Computed values

We ran HSE06 on substitutional N on an O site near the amorphous SiO2/amorphous InGaZnO4 interface (layer: amorphous InGaZnO4, distance from interface 1: 2.5 Å, bonded atoms: 1 Ga + 1 In + 1 Zn) (remark: one site in one model) and found that its total spin moment in charge state -1 is 0.00 Bohr magnetons, its minimum bond length at the N atom (N–Ga bond), charge state -1 is 1.850 Å and its IAO atomic charge of N for the defect in charge state -1 is -1.09 e.
We ran BEEF-vdW on rev-vdW-DF2 geometries on an ordered monolayer of the alcohol C8H18O (R-OH → RO* + ½ H2, R = octyl) on clean Mo(110) single-crystal surface (3.58 molecules/nm², 1 per cell) (remark: not checked against measurements) and found that its average reaction energy per adsorbate (uncoated surface and gas as reference, negative = favourable) is -1.88 eV and its substrate work function before coating is 4.79 eV.